| Formula | Space group | Functional | Result |
|---|---|---|---|
| NaYP2O7 | P21 | r2SCAN, static, by perturbation theory | d_powder(ω = 0) 0.28 pm/V; maximum static nonlinear optical coefficient d over all directions for parallel polarisations 0.45 pm/V |
| Zn₂PN₃ | Cmc2₁ | r2SCAN, static, by perturbation theory | d_powder(ω = 0) 3.28 pm/V; maximum static nonlinear optical coefficient d over all directions for parallel polarisations 4.18 pm/V |
| AlZnPS | R3m | PBE, static, by perturbation theory | d_powder(ω = 0) 17.44 pm/V; maximum co-polarised NLO coefficient d in the static limit 24.62 pm/V |
| Cd2SiF6 | R3m | r2SCAN, static, by perturbation theory | d_powder(ω = 0) 0.73 pm/V; maximum static nonlinear optical coefficient d over all directions for parallel polarisations 1.40 pm/V |
| Ti₂BiKO₆ | R3 | r2SCAN, static, by perturbation theory | d_powder(ω = 0) 16.46 pm/V; maximum static nonlinear optical coefficient d over all directions for parallel polarisations 26.00 pm/V |
| BaGaH5 | P21 | r2SCAN, static, by perturbation theory | d_powder(ω = 0) 6.70 pm/V; maximum static nonlinear optical coefficient d over all directions for parallel polarisations 11.30 pm/V |
| TiAlRbO₄ | Cm | r2SCAN, static, by perturbation theory | d_powder(ω = 0) 2.98 pm/V; maximum static nonlinear optical coefficient d over all directions for parallel polarisations 4.17 pm/V |
| Au₂ZnBrCl₃ | Ima2 | r2SCAN, static, by perturbation theory | d_powder(ω = 0) 2.24 pm/V; maximum static nonlinear optical coefficient d over all directions for parallel polarisations 3.92 pm/V |